According to PBEsol on HSE06 geometries, the Ge–O complex (Ge(Y)–O(i)) in bixbyite Y2O3 (charge +2, spin 1/2, on the Y site with 6 O at a mean 2.28 Å, about C1 symmetry, nucleus: Y with 6 O at 2.20 to 2.46 Å, 2.35 Å from the atom with the most spin) (remark: the isotropic part lacks core polarization) has an isotropic HFCC of ⁸⁹Y of 3.89 MHz and a ⁸⁹Y dipolar hyperfine coupling constant T (A∥ = A_iso + 2T) of 0.07 MHz.